{"formula": "Cl diffusion along the Σ13 (431)[-111] symmetric tilt grain boundary in fcc Cu", "xc": "DFT-PBEsol", "remark": "the same calculation in r2SCAN missed its lab check; may depend on the cell's width", "Cl interstitial/interstitialcy migration energy, [-111] direction [eV]": 1.48}
{"formula": "a-InGaZnO (In:Ga:Zn = 1:1:4)", "case": "Ga atom (bonded to 4 O and 1 H; to 5 O without the defect; 1.85 Å from the defect) at an O vacancy with one H 3.8 Å away (charge -1; as H on metal; the missing O was bonded to 1 In, 1 Ga and 2 Zn; the metals nearest to the vacant site are Zn at 1.6 Å, In at 1.6 Å, Zn at 2.1 Å, Zn at 2.4 Å and Ga at 2.9 Å)", "xc": "HSE06 on r²SCAN geometries", "remark": "such values missed their lab check; a learned potential made the glass; it may ionize in a larger cell; metals trap two of the electrons, and in HSE06 such forms are almost never as stable as charge +1", "gallium-71 quadrupolar coupling C_Q [MHz]": -19.2}
{"formula": "elementary step SiH4(ads) → SiH3(ads) + H(ads) on CO-precovered (5.7 nm⁻²) δ-Ni2Si(100) with Ni termination, indexed in the b < a < c setting", "case": "in-plane cell area 1.05 nm²", "xc": "optB88-vdW//rev-vdW-DF2", "remark": "the same calculation in rev-vdW-DF2 missed its lab check on clean surfaces' barriers; the layer rearranges into a higher form than its reference, and a lower one may exist; it may split as it lands; no saddle was found on the path", "forward barrier on the proposed reaction coordinate, measured from the adsorbed reactant [eV]": 0.07}
{"formula": "MgZnO2", "sg": "Pmc2_1", "case": "Be_Mg defect, chemically ordered alloy", "xc": "DD-RSH-CAM", "ZPL energy for electron capture by the +1 charge state [eV]": 4.02, "lattice relaxation energy for electron capture by the +1 charge state [eV]": 1.62, "mean phonon energy of the q → q − 1 electron-capture transition with q = +1 [meV]": 46, "lower bound on the Huang–Rhys factor S for electron capture in charge state +1": 34.8, "classical energy barrier to non-radiative electron capture by the defect in charge state +1 [eV]": 0.90, "emission peak energy for radiative electron capture in charge state +1 [eV]": 2.41}
{"formula": "amorphous indium gallium oxide with an atomic In:Ga ratio of 1:1", "case": "O atom (bonded to 1 In and 2 Ga; 3.19 Å from the defect) at an O vacancy holding two H (charge +2; as one H on metal and a hydroxyl; the missing O was bonded to 3 Ga; nearest metals Ga at 1.9 Å, Ga at 2.0 Å, Ga at 2.4 Å, In at 3.3 Å and Ga at 3.3 Å)", "xc": "DFT (r2SCAN)", "remark": "such values missed their lab check; a learned potential made the glass", "¹⁷O quadrupole coupling constant (C_Q) [MHz]": 3.81, "quadrupole asymmetry parameter η": 0.22}
{"formula": "clean cubic TaN(100) in a distorted geometry", "case": "surface Ta atom (bonded to 5 N, and to Cl of the adsorbate; 0.6 Å below the adsorbate-free surface's top heavy atom) beside intact adsorbed AlMe2Cl, surface concentration Γ = 0.65 nm⁻²", "xc": "RPBE ΔSCF on r²SCAN+rVV10 geometries", "remark": "its lab check passed, but had no case like this; the thin slab distorts; the surface is metastable, as it has a lower form; the slab is probably too thin, so it may be 0.4 eV off", "Ta 4f7/2 relative binding energy (substrate line set to zero) [eV]": -0.14}
{"formula": "HfO2", "sg": "Pca2_1", "case": "(F_O–Y_Hf) defect complex, charge -1, spin 1/2, on the O site with 3 Hf at a mean 2.10 Å, about C1 symmetry, nucleus: F with 2 Hf at 2.16 to 2.20 Å and 1 Y at 2.36 Å, part of the defect, 2.16 Å from the atom with the most spin", "xc": "DD-PBE0 on HSE06 geometries", "remark": "this charge is never the stable one; the electron may be partly the host's own", "a_iso(¹⁹F) [MHz]": -3.65, "anisotropic hf coupling A_aniso of ¹⁹F (A∥ = A_iso + 2A_aniso) [MHz]": 3.70, "spin density integrated over the atom's Voronoi cell [electrons]": 0.008}
{"formula": "an extra N atom in amorphous Ta4N", "case": "mean over cells, most stable site half filled in equilibrium with ideal N2 gas", "xc": "RPBE on rescaled r²SCAN geometries", "remark": "not checked against measurements; a learned potential made the glass", "decimal logarithm of the gas-phase pressure in bar at 25 °C": -64.3, "decimal logarithm of the gas-phase pressure in bar at 100 °C": -49.6, "decimal logarithm of the gas-phase pressure in bar at 400 °C": -23.5}
{"formula": "an extra Cl atom in amorphous Ti42C17N41", "case": "mean over cells", "xc": "r²SCAN on a learned potential's geometries", "remark": "a learned potential made the glass; too high, as those sites weren't relaxed in DFT", "median energy of its other sites above the most stable [eV]": 3.93}
{"formula": "zinc-blende SiGe", "case": "(P_Ge–F_i) defect complex, an ordered alloy, charge 0, C3v symmetry, local vibrational mode: the highest of 5, mainly a stretch of Si-F", "xc": "DFT (r2SCAN)", "harmonic vibrational frequency [cm⁻¹]": 485, "harmonic vibrational frequency (64-site supercell, single k-point) [cm⁻¹]": 493, "harmonic LVM frequency ω with one ³⁰Si instead of ²⁸Si at a distance of 1.76 Å from the defect F atom [cm⁻¹]": 481}
{"formula": "bulk crystalline Pb(C4H10NS)2, C4H10NS written in SMILES as CN(C)CC[S-]", "case": "molecular crystal, space group P212121, 4 formula units per primitive cell, an ordered model of a disordered crystal", "xc": "PBE0-D4//rev-vdW-DF2", "remark": "the same calculation in rev-vdW-DF2 missed its lab check on differences between like compounds; melting and decomposition are ignored; this method overstates metal-organics' vapor pressures, on average over tenfold", "log10 VP (Pa, 25 °C)": -4.2, "log10 VP (Pa, 125 °C)": 1.0, "log10 VP (Pa, 175 °C)": 2.7, "log10 VP (Pa, 225 °C)": 4.0, "T_sub(P_vap = 1 Torr) [K]": 431}
{"formula": "hydroxylated α-Al2O3(0001), with 15.3 bridging OH per nm²", "case": "Cl atom (in ClHSi; bonded to Si; accepting an H bond from O) of the adsorbed product of the step O-H* + O-SiHCl2* → (O)2SiHCl* + HCl (earlier: SiHCl3 binds at O-H and loses Cl as HCl), coverage 0.73 per nm²", "xc": "r²SCAN ΔSCF on r²SCAN+rVV10 geometries", "remark": "not checked against measurements; the product may have lower forms", "Cl 2p3/2 binding energy minus that of Cl bonded to Si in gaseous SiHCl3 [eV]": -3.54, "initial-state component of the Cl 2p3/2 binding energy shift with respect to Cl bound to Si in gaseous SiHCl3 [eV]": -2.48, "final-state component ΔE_final of the Cl 2p3/2 shift from Cl bonded to Si in SiHCl3 gas [eV]": -1.06}
{"formula": "gaseous ZnEt2(NMe3)", "case": "name: diethyl(trimethylamine)zinc", "xc": "binary-encounter-Bethe (BEB) theory on G0W0 levels//ωB97X-D3(BJ)", "remark": "this method missed its lab check", "maximum total electron-impact ionization cross section [Å²]": 27.3}
{"formula": "Q³ α-cristobalite SiO2(101) surface (4.9 SiOH nm⁻²)", "case": "band of the Si-O stretch of OH bonded to Si (mixed with the bend of OH bonded to Si; motion of the slab's own bonds; the higher in wavenumber of 2 such; one mode per cell) at the reacting site before the step O-SiMe3* + SiH2Cl2 → O-SiH2Cl* + SiMe3Cl (earlier: SiMe3(NMe2) binds at O-H and loses NMe2 as HNMe2), in-plane cell area of 1.6 nm²", "xc": "r²SCAN+rVV10", "average length of the stretching bonds [Å]": 1.630, "longitudinal Cartesian force constant between the bonded atoms [eV/Å²]": 26.3, "contribution of the assigned motion to the band [%]": 51}
{"formula": "N2O* → N2* + O* on Rh(111) with 2.5 Me-amd per nm²", "case": "1.57 nm² cell, Me-amd: N,N'-dimethylacetamidinate", "xc": "optB88-vdW//rev-vdW-DF2", "remark": "not checked against measurements", "surface reaction energy ΔE, each adsorbate in its own cell [eV]": -2.39}
{"formula": "C interstitial near the interface of SiO2 on both c-plane faces of 4H-SiC (model no. 3)", "case": "depth 4.9 Å in the amorphous SiO2 from interface 1 with the Si-face (0001) 4H-SiC, bonds to 1 O and 1 Si when charged +2, to 1 O and 2 Si when charged -1", "xc": "HISS", "remark": "one site in one model; includes a wider rearrangement of the stack; the defect moves or rebonds away from this site; not converged with the cell's size; its depth differs with its charge; the same calculation in HSE06 missed its lab check", "spacing of the (q/q−1) and (q+1/q) charge transition levels, U_eff = ε(q/q−1) − ε(q+1/q), at q = +1 [eV]": -0.03}
{"formula": "uncovered (110) face of tungsten", "case": "B atom (bonded to 3 F, and to 3 W of the surface) of intact adsorbed BF3, surface concentration Γ = 0.88 nm⁻²", "xc": "PBEsol ΔSCF on r²SCAN+rVV10 geometries", "remark": "its lab check passed, but had no case like this", "E_B(B 1s) (E_F = 0, calibrated to one experimental line) [eV]": 192.92}
{"formula": "Si2N2O", "sg": "Cmc2_1", "case": "(V_O–V_Si) defect complex, minimum-energy configuration at every charge state", "xc": "hybrid DFT (HSE06)", "remark": "the supercell may bias an open shell's anisotropy; not checked against measurements", "Fermi level above E_V at which the stable charge state changes between -1 and -2, for a hydrostatic volume change of -1.5% [eV]": 3.144, "Fermi level above E_V at which the stable charge state changes between -1 and -2, for a hydrostatic volume change of +1.5% [eV]": 3.027, "ε(-1/-2) − E_VBM at -2% biaxial (001) strain [eV]": 3.105, "ε(-1/-2) − E_VBM at +2% biaxial (001) strain [eV]": 3.092, "ε(-1/-2) − E_VBM under [100] uniaxial stress at -1% strain [eV]": 3.080, "ε(-1/-2) − E_VBM under [100] uniaxial stress at +1% strain [eV]": 3.081}
{"formula": "CH3CHOH* → CH3COH* + H* on Pt(111)", "xc": "harmonic transition-state theory on RPBE//rev-vdW-DF2", "log10 k_f(200 °C) in s⁻¹": 8.3, "log10 k_f(300 °C) in s⁻¹": 9.1, "log10 k_f(400 °C) in s⁻¹": 9.6, "log10 of the backward rate constant in site⁻¹ s⁻¹ at 300 °C and unit coverages": 4.6}
{"formula": "HfSSe (S-Hf-Se from the bottom) on ZrS2 at an upper-layer sliding of 5/12 of the long cell diagonal from AbC CbA stacking", "case": "heterostructure strained to a common lattice, labels start at the bottom plane, capital letters mark anions, AbC AcB stacking sits at 1/3", "xc": "r²SCAN+rVV10", "remark": "not checked against measurements", "stacking energy with respect to AbC AcB [meV per unit cell]": 7.02, "interlayer spacing d (between the facing atomic planes) [Å]": 3.121, "potential step ΔV (upper minus lower vacuum) [mV]": -11.6}
{"formula": "rock salt AlN with In on 8.33% of the cation sites and Y on 8.33% of the cation sites", "case": "stress-free, one quasi-random Al40In4Y4N48 cell", "xc": "DFT-PBEsol", "remark": "the same calculation in r2SCAN+rVV10 missed its lab check", "energy relative to the wurtzite phase [meV per formula unit]": 311.1}
{"formula": "gas-phase ligand exchange Ni(dmap)2 + AlH3 → NiH(dmap) + AlH2(dmap)", "case": "dmap: 1-dimethylamino-2-propoxide", "xc": "PBE0-D3(BJ)//ωB97X-D3(BJ)", "remark": "not checked against measurements; the saddle lies below the separated products; spin-contaminated", "enthalpy of activation at 298 K (singlet pathway, from separated reactants) [kJ/mol]": -161.6}
{"formula": "molecular O2 interstitial defect in amorphous InGaO (In/Ga = 2/1)", "case": "charge -1, as a superoxide ion, with O bonded to In at 2.26 Å, In at 2.38 Å, and O bonded to In at 2.41 Å, In at 2.42 Å", "xc": "DFT (r2SCAN)", "remark": "a learned potential made the glass", "oxygen–oxygen bond length [Å]": 1.316, "harmonic wavenumber of the highest localised defect vibration (host immobilised) [cm⁻¹]": 1184, "mean Bader atomic charge Q_B of the specified O atoms [e]": -0.41}
{"formula": "uncovered (0001) face of cobalt", "case": "band of the Mo-O stretch of O bonded to Co and Mo (one mode per cell) at the reacting site after the step MoO2Cl2 → MoO2Cl* + Cl*, in-plane cell area of 0.8 nm²", "xc": "DFT-PBEsol", "remark": "not checked against measurements; the product may have lower forms", "IR band intensity per simulation cell (electric field along the surface normal) [km/mol]": 1.3}